Calculations on Hf5SiN8 [R-3m] with DFT (PBE) yield a density of 9.773 g/cm3, a nearest-neighbor distance averaged over all atoms of 2.046 angstrom, a lattice constant a of 6.362 angstrom, a c-axis length of 15.02 angstrom and an avg. 1NN shell distance (Hf site) of 2.148 angstrom.
Calculations on TiNbO4 [P-4m2] with DFT (PBEsol) yield a density of 5.638 g/cm3, a nearest-neighbor distance averaged over all atoms of 1.961 angstrom, a lattice constant a of 3.449 angstrom, a c-axis length of 5.071 angstrom and an avg. NN distance at the Ti site (4 neighbors) of 1.962 angstrom.
With r2SCAN meta-GGA, we obtain for Ba3ZrSn2O9 [P4/mmm] a density of 6.801 g/cm3, a nearest-neighbor distance averaged over all atoms of 2.242 angstrom, a lattice constant a of 4.168 angstrom, a c-axis length of 12.43 angstrom and an avg. NN distance at the Sn site (6 neighbors) of 2.075 angstrom.
With DFT (PBEsol), we obtain for BAlN2 [P-4m2] a density of 3.386 g/cm3, a nearest-neighbor distance averaged over all atoms of 1.693 angstrom, a lattice constant a of 2.796 angstrom, a c-axis length of 4.128 angstrom and a d_min(Al–any atom) of 1.843 angstrom.
Calculations on Sr2ZrRuO6 [P4/mcc] with DFT (PBE) yield a density of 5.772 g/cm3, a nearest-neighbor distance averaged over all atoms of 2.146 angstrom, a lattice constant a of 5.701 angstrom and a c-axis length of 8.205 angstrom.
Calculations on MoRu [R-3m] with DFT (PBE) yield a density of 11.03 g/cm3, a nearest-neighbor distance averaged over all atoms of 2.757 angstrom, a lattice constant a of 2.757 angstrom, a c-axis length of 13.52 angstrom and a d_min(Ru–any atom) of 2.757 angstrom.
With DFT (PBEsol), we obtain for B1 NaBr (ε_biax = +1.5% in the (001) plane) a density of 3.194 g/cm3, a nearest-neighbor distance averaged over all atoms of 2.949 angstrom, a minimum distance from Na to its nearest neighbors of 2.949 angstrom, a largest Na–ligand distance in the first coordination shell of 3.012 angstrom and a strain perpendicular to the (001) plane of -0.610 %. As measured, unstrained NaBr (cubic, Fm-3m) has a density of 3.21 g/cm³ (293 K).
Calculations on Mo [Im-3m] with DFT (PBE) yield a density of 10.09 g/cm3, a nearest-neighbor distance averaged over all atoms of 2.737 angstrom, a lattice constant a of 3.161 angstrom and an avg. NN distance at the Mo site (14 neighbors) of 2.919 angstrom. When it is measured, the density is 10.2 g/cm³ (bcc, 298 K) and a = 3.15 Å (bcc, 298 K).
Calculations on NiAs-type CrSb with DFT (PBEsol) yield a density of 7.466 g/cm3, a nearest-neighbor distance averaged over all atoms of 2.691 angstrom, a lattice constant a of 3.947 angstrom, a c-axis length of 5.729 angstrom and an avg. NN distance at the Sb site (6 neighbors) of 2.691 angstrom. As measured, it has a density of 7.11 g/cm³ and a = 4.13, c = 5.45 Å (NiAs type).
Calculations on Ta2Nb2WP5 [R-3m] with DFT (PBEsol) yield a density of 9.400 g/cm3, a nearest-neighbor distance averaged over all atoms of 2.465 angstrom, a lattice constant a of 3.551 angstrom, a c-axis length of 43.01 angstrom and an avg. NN distance at the P site (6 neighbors) of 2.503 angstrom.
Calculations on NaAgF2 [P3m1] with r2SCAN meta-GGA yield a density of 5.301 g/cm3, a nearest-neighbor distance averaged over all atoms of 2.333 angstrom, a lattice constant a of 3.232 angstrom, a c-axis length of 17.54 angstrom and an avg. NN distance at the F site (6 neighbors) of 2.374 angstrom.
With DFT (PBEsol), we obtain for Co5PdGe2Si [Amm2] a density of 8.834 g/cm3, a nearest-neighbor distance averaged over all atoms of 2.293 angstrom, a lattice constant a of 3.491 angstrom, a b-axis lattice constant of 10.48 angstrom, a c-axis length of 5.902 angstrom and an avg. 1NN shell distance (Co site) of 2.500 angstrom.
With DFT (PBE), we obtain for Pd2GeSi [P21/m] a density of 8.224 g/cm3, a nearest-neighbor distance averaged over all atoms of 2.479 angstrom, a lattice constant a of 5.730 angstrom, a b-axis lattice constant of 3.501 angstrom, a c-axis length of 6.312 angstrom and a ∠(a, c) of the conventional cell of 90.01 degrees.
With DFT (PBEsol), we obtain for RuNiSi [F-43m] a density of 7.694 g/cm3, a nearest-neighbor distance averaged over all atoms of 2.361 angstrom, a lattice constant a of 5.453 angstrom and an avg. NN distance at the Ru site (4 neighbors) of 2.361 angstrom.
With r2SCAN meta-GGA, we obtain for hexagonal La2O3 a density of 6.606 g/cm3, a nearest-neighbor distance averaged over all atoms of 2.435 angstrom, a lattice constant a of 3.931 angstrom, a c-axis length of 6.120 angstrom and an avg. NN distance at the La site (4 neighbors) of 2.385 angstrom. Experimentally, La2O3 (P-3m1) has a density of 6.51 g/cm³ (hexagonal, X-ray) and a = 3.94 Å (hP5).
Calculations on rutile NbO2 [P42/mnm] with DFT (PBEsol) yield a density of 5.929 g/cm3, a nearest-neighbor distance averaged over all atoms of 2.013 angstrom, a lattice constant a of 4.923 angstrom, a c-axis length of 2.887 angstrom and an avg. NN distance at the Nb site (6 neighbors) of 2.044 angstrom. In the lab, it shows a density of 5.9 g/cm³ (rutile type) and a = 4.84 Å (rutile).